DFT results

formula; space group; case; functional; mean electron mass [electron masses]
Cd2SePo; I-42d; -; HSE06 hybrid DFT; 0.05
cobalt(II) fluorosulfate; P-3, trigonal; 2D sheet, number of layers: 1; r2SCAN meta-GGA; 7.10